Computed values

| crystal | symmetry | system | method | result |
|---|---|---|---|---|
| Cs2MnTe2 | Ibam, #72 | ε_[010] = -3%, uniaxial | MACE-MPA-0 (machine-learned potential) | energy relative to the unstrained cell 2.599 meV/atom; uniaxial stress, positive in tension -0.646 GPa |
| ordered ZnS0.6Se0.4 | R3m, #160 | under biaxial strain of +3% in the (10-10) plane, other dimensions fixed | MACE-MPA-0 (machine-learned potential) | energy relative to the unstrained cell 16.73 meV/atom; mean in-plane stress, positive in tension 3.853 GPa |
| AlGaIn3Sb5 | Cm, #8 | under biaxial strain of +1.5% in the (100) plane | DFT (PBE) | energy relative to the unstrained cell 3.517 meV/atom; mean in-plane stress, positive in tension 1.121 GPa |
| anatase O2Ti | I41/amd, #141 | under biaxial strain of -0.8% in the (100) plane | GFN1-xTB (tight binding) | energy relative to the unstrained cell 0.497 meV/atom; mean in-plane stress, positive in tension -0.997 GPa |
| SiO2 | Fd-3m | -1.2% uniaxial strain along [111] | DFT-LDA | energy relative to the unstrained cell 1.575 meV/atom; uniaxial stress, positive in tension -2.434 GPa |
| Al3C5Hf3 | P63/mmc, #194 | under biaxial strain of +1% in the (0001) plane, other dimensions fixed | PET-OMAD-S (machine-learned potential) | energy relative to the unstrained cell 3.790 meV/atom; mean in-plane stress, positive in tension 5.062 GPa |
| NiRuSi2 | P21, #4 | ε_[010] = -1%, uniaxial | MACE-MPA-0 (machine-learned potential) | energy relative to the unstrained cell 0.818 meV/atom; uniaxial stress, positive in tension -2.167 GPa |
| HfN6Ti5 | C2/m, #12 | under biaxial strain of +1.6% in the (010) plane, other dimensions fixed | GFN1-xTB (tight binding) | energy relative to the unstrained cell 7.849 meV/atom; mean in-plane stress, positive in tension 7.590 GPa |
| GeS3SeSn | P3m1, #156 | under biaxial strain of -3% in the (0001) plane | r2SCAN+rVV10 | energy relative to the unstrained cell 22.64 meV/atom; mean in-plane stress, positive in tension -5.665 GPa |
| Ag3Ni3Sn2 | P-4m2, #115 | under biaxial strain of -2% in the (110) plane | PET-OMat-S (machine-learned potential) | energy relative to the unstrained cell 1.798 meV/atom; mean in-plane stress, positive in tension -0.847 GPa |
| Li2O7W2 | P-1, #2 | under biaxial strain of +1% in the (001) plane | PET-OMat-S (machine-learned potential) | energy relative to the unstrained cell 1.008 meV/atom; mean in-plane stress, positive in tension 1.178 GPa |
| Sr2HfZrO6 | I4/m | -3% biaxial strain in the (110) plane | DFT (r2SCAN) | energy relative to the unstrained cell 33.54 meV/atom; mean in-plane stress, positive in tension -13.31 GPa |